C6H12N2O8S2 (P-1) by r2SCAN+rVV10 → distance to the next valence band 0.12 eV
YAsS3 (Ama2) by r2SCAN+rVV10 → distance to the next valence band 0.52 eV
C8H32N4O16P4 (P-1) by r2SCAN+rVV10 → distance to the next valence band 0.00 eV
CaBiO3 (C2/m) by r2SCAN meta-GGA → distance to the next valence band 1.44 eV